DFT results

[r²SCAN] ScCoCuIn (#216), neutral antisite Co on the In sublattice (Co_In), 32-atom cell: density of states within about 0.4 eV of the Fermi level = 0.435 states/eV per atom, spin polarisation near the Fermi level = 1.29 %, net spin moment of the cell = 14.31 μB, largest spin moment on one atom = 2.026 μB
[DFT-LDA] CaYNi2As2 (#164): density of states within about 0.4 eV of the Fermi level = 0.625 states/eV per atom
[HSE] HfTi5N5 (#12), W dopant on a Hf site (W_Hf), 1 in 4: density of states within about 0.4 eV of the Fermi level = 0.359 states/eV per atom
[OFR2] Hf2Mo3Si (#194), neutral Mo vacancy (V_Mo), 36-atom cell: density of states within about 0.4 eV of the Fermi level = 0.761 states/eV per atom
[BEEF-vdW] U4Re7Si6 (#229): density of states within about 0.4 eV of the Fermi level = 0.942 states/eV per atom
[r²SCAN] AgCuAl6 (Fm-3m), Mn substituting for Cu, 1 in 4: density of states within about 0.4 eV of the Fermi level = 0.370 states/eV per atom, net spin moment of the cell = 3.298 μB, largest spin moment on one atom = 3.534 μB
[GGA-PBEsol] V3Cr4 (R-3), Sn substituting for V, 1 in 12: density of states within about 0.4 eV of the Fermi level = 0.901 states/eV per atom
[GGA-PBEsol] Sc6Ru5Fe (#71): density of states within about 0.4 eV of the Fermi level = 0.944 states/eV per atom, spin polarisation near the Fermi level = -31.02 %, largest spin moment on one atom = 1.911 μB